DFT results

Q: What does r²SCAN give for KNaGdScS4 (space group P2/m)?
A: The E_f is -2.06 eV atom⁻¹.